{"compound": "cubic CaO(100)/cubic Ge(110) interface, fit 2", "method": "r²SCAN+rVV10 with HSE06 band edges", "band offset VBM(film) − VBM(substrate) [eV]": -2.56, "band offset CBM(film) − CBM(substrate) [eV]": 2.08}
{"compound": "cubic Ta(100) contact on trigonal SrMg2Bi2(10-11), fit 3", "method": "r²SCAN+rVV10 with HSE06 band edges", "remark": "this method failed a lab check: a barrier's change between two metals on one substrate", "Schottky barrier height for electrons [eV]": 0.0334}